{"formula": "SrTeSe3", "sg": "Pnma, No. 62", "xc": "r2SCAN+rVV10", "bulk modulus [GPa]": 50}
{"formula": "RhNiTa2", "sg": "P4mm, No. 99", "xc": "r2SCAN", "mean Bader charge (Ta) [e]": 0.78, "mean Bader charge (Ni) [e]": -0.61, "mean Bader charge (Rh) [e]": -0.95}
{"formula": "Zr6FeCo", "sg": "Amm2", "xc": "r2SCAN", "mean spins with what they induce (Fe) [μB]": 1.09, "mean spins with what they induce (Co) [μB]": 0.57}
{"formula": "CrCsP2O7", "sg": "P2_1/c, No. 14", "xc": "r2SCAN+U", "electron mass (along b) [m_e]": 1.9, "electron mass (along a) [m_e]": 3.6}
{"formula": "Zn2RhSr2", "sg": "C2/m, No. 12", "xc": "r2SCAN", "bulk modulus [GPa]": 39}
{"formula": "Ir3AlBa2O12", "sg": "R-3m, No. 166", "xc": "r2SCAN", "electrons per atom (filled shells, O 2p)": 4.9, "band centre from the Fermi level (filled shells, O 2p) [eV]": -3.74}
{"formula": "manganese(IV) selenite", "sg": "P2_1/c, No. 14", "xc": "r2SCAN+U shifted to the HSE06 gap", "onset of direct absorption at 1 per μm [eV]": 3.33, "calculated onset above band gap [eV]": 0.30, "onset of direct absorption at 10 per μm [eV]": 3.76, "direct absorption at 589 nm [per μm]": 0.00, "efficiency of an ideal solar cell 0.5 μm thick by direct absorption [%]": 2.1}
{"formula": "Mg6In2Ga", "sg": "C2/m", "xc": "r2SCAN", "unscreened plasma energy of free electrons [eV]": 6.55, "least unscreened plasma energy over polarisations [eV]": 5.78, "lowest plasmon [eV]": 11.59, "plasmonic quality −ε1/ε2 at 633 nm": 1.8, "sunlight absorbed by an opaque piece [%]": 14, "daylight through a 10 nm film [%]": 16}
{"formula": "V6MoFe", "sg": "P4/mmm", "xc": "r2SCAN", "nearest neighbours (V–Fe) [Å]": 2.56, "nearest neighbours (V–V) [Å]": 2.56, "nearest neighbours (V–Mo) [Å]": 2.60}
{"formula": "Cu3SrSi2", "sg": "C2/m, No. 12", "xc": "r2SCAN", "reflectance (450 nm) [%]": 41, "reflectance (550 nm) [%]": 49, "reflectance (633 nm) [%]": 55, "reflectance (650 nm) [%]": 56}
{"formula": "Ga5Ir6Co", "sg": "Immm, No. 71", "xc": "r2SCAN", "formation energy [eV/atom]": -0.38}
{"formula": "MgSc3N", "sg": "C2/m, No. 12", "xc": "r2SCAN", "nearest neighbours (Sc–N) [Å]": 2.21, "nearest neighbours (Sc–Mg) [Å]": 3.18}